Calculated properties

CdNaO2 (space group No. 123)
functional: GGA-PBEsol
remark: without LO-TO splitting
highest phonon wavenumber at q = 0 (without LO–TO splitting): 449 cm-1

α-Ti (space group P63/mmc), +2.4% biaxial strain in the (0001) plane
functional: GGA-PBEsol
remark: without LO-TO splitting
highest phonon wavenumber at q = 0 (without LO–TO splitting): 220 cm-1

ordered Si0.5Ge0.5O2 (space group No. 4), +3% biaxial strain in the (001) plane
functional: RPBE
electron band mass: 0.57 m_e

MgPbGe2N4 (space group Cm), at 10 GPa
functional: GGA-PBE
cell volume per atom: 13.1 Å3/atom